DFT results

Formula, Space group, Method, Crystal density [g/cm^3], Mean nearest-neighbour distance [Å], Unit-cell parameter a [Å], c-axis length [Å], avg. NN distance at the Nb site (10 neighbors) [Å]
Nb2CoNiSi2, R-3m, r²SCAN, 6.509, 2.399, 3.808, 21.92, 2.775